First-principles data

Mn6AlGaC2 in Fm-3m, cubic, +0.8% uniaxial strain along [111]
functional: CHGNet 0.3.0 (machine-learned potential)
volume: 11 Å³ per atom